Calculated properties

r2SCAN molecular dynamics gives the recoil ejection of Mo from the surface of initially bare Mo(110), then modified (added S: 1.2 per nm²) (kick along the outward normal to the Mo atom, which has 10 Mo-Mo and 1 Mo-S bonds to the surface and lies 1.66 Å below the highest atom, 0.84 nm² cell at 0 K, one trajectory after a recoil of 7.748 eV) a magnetic moment within the Mo's atomic spheres (at 14.56 fs) of 0.00 μB, a magnetic moment within the Mo's atomic spheres (at 27.2 fs) of 1.84 μB, a magnetic moment within the Mo's atomic spheres (at 44.22 fs) of 2.97 μB, a magnetic moment within the Mo's atomic spheres (at 63.65 fs) of 3.75 μB, a magnetic moment within the Mo's atomic spheres (at 82.48 fs) of 4.10 μB and a magnetic moment within the Mo's atomic spheres (at 112.13 fs) of 4.33 μB.